crystal & case & theory & remark & log10 of the net rate per site in s⁻¹ at 150 °C, for this reaction in the absence of competing ones & log10 of the net rate per site in s⁻¹ at 250 °C, for this reaction in the absence of competing ones & log10 of the net rate per site in s⁻¹ at 350 °C, for this reaction in the absence of competing ones \\
\hline
SiOCH, modeled as methylated amorphous SiO$_2$ with 2.8 Si-CH$_3$ and 1.4 OH per nm² & reaction O-H* + Ru(EtCp)2 → O-Ru(EtCp)* + EtCpH (Ru(EtCp)2 = bis(ethylcyclopentadienyl)ruthenium) at a full inhibitor layer of (dimethylamino)trimethylsilane (bound by SiMe3(NMe2) + H* → SiC3H9* + C2H7N; 0.7 per nm²), 10 Pa gas pressure, 1.45 nm² cell & transition-state theory on ωB97M-V//r2SCAN+rVV10 & not checked against measurements; one patch of a glass that a learned potential made; the slab may have a lower form; with estimated vibrations & -24.9 & -20.1 & -17.0 \\